DFT results

Calculations on substitutional Ta on the Hf site (TaHf) in HfZrO4 (hafnium zirconate) (Pc, #7) (polar orthorhombic phase, Hf and Zr in alternate (001) planes, charge 0, spin 1/2, about C1 symmetry, nucleus: Ta with 7 O at 2.03 to 2.27 Å, part of the defect and with the most spin) with DD-PBE0 on HSE06 geometries (remark: transition-metal guests' couplings missed their lab check; much of the isotropic part may be the PAW potential's error; the PAW potential made test molecules' isotropic parts too large; the orbital term is left out, and may be large; the isotropic part lacks core polarization) yield an isotropic part a_iso of the ¹⁸¹Ta hyperfine tensor of -530 MHz.
With PBEsol on HSE06 geometries, we obtain for substitutional Mg on the Hf site neighboring substitutional Ta on the Hf site (MgHf–TaHf) in monoclinic hafnium(IV) oxide (charge 0, spin 1/2, about C1 symmetry, nucleus: Ta with 7 O at 1.88 to 2.27 Å, part of the defect, 3.72 Å from the atom with the most spin) (remark: transition-metal guests' couplings missed their lab check; this charge is never the stable one; the PAW potential made test molecules' isotropic parts too large; the isotropic part lacks core polarization) an isotropic part a_iso of the ¹⁸¹Ta hyperfine tensor of -3.58 MHz.